Computed values

formula, case, method, remark, 0 K thermochemical threshold energy [eV]
gas-phase NO⁺ formation via e⁻ + CF3NO → CF3 + NO⁺ + 2e⁻, parent molecule: trifluoronitrosomethane, ωB97M-V//ωB97X-D3(BJ), -, 11.09
the gas-phase dissociative ionization e⁻ + SiHFI2 → SiFI2⁺ + H + 2 e⁻, -, PBE0-D3(BJ)//ωB97X-D3(BJ), not checked against measurements, 11.16
gas-phase dissociative ionization e⁻ + CuF(vtms) → CuF + SiMe3(vinyl)⁺ + 2 e⁻, vtms: vinyltrimethylsilane, ωB97M-V//ωB97X-D3(BJ), not checked against measurements, 10.99
gas-phase dissociative attachment (e + Ir(O2CH)3 → O2CH⁻ + Ir(O2CH)2), -, r2SCAN-D4//ωB97X-D3(BJ), not checked against measurements, 0.09